Simulation summary

[HSE06 on r2SCAN geometries] indium gallium oxide (amorphous, 1 In per 2 Ga), In atom (bonded to 5 O; 2.87 Å from the defect) at interstitial H (charge +1; as a hydroxyl; nearest metals Ga at 2.5 Å, In at 2.6 Å, In at 2.6 Å, In at 2.9 Å and In at 2.9 Å) (remark: such values missed their lab check, which had only other elements; a learned potential made the glass; includes a lasting rearrangement of the glass): quadrupole coupling C_Q of ¹¹⁵In = 153 MHz